DFT results

Formula; System; Functional; Remark; ΔBE(Hf 4f7/2) vs. the substrate peak [eV]; Initial-state part of BE(Hf 4f7/2) − BE(substrate Hf 4f7/2) [eV]; Hf 4f7/2 XPS shift due to final-state effects, measured from the substrate's own peak [eV]
bare (001) surface of monoclinic HfO2; "surface Hf atom (bonded to 6 O; 0.8 Å below the adsorbate-free surface's top heavy atom) beside intact adsorbed Si2H6, areal coverage of 0.95 per square nanometer"; r²SCAN ΔSCF on r²SCAN+rVV10 geometries; "its lab check passed, but had no case like this; the surface is metastable, as it has a lower form; at best metastable, as a reacted form is lower; a bond of the surface opens; less sure for a transition metal in a compound"; 0.09; -0.04; 0.13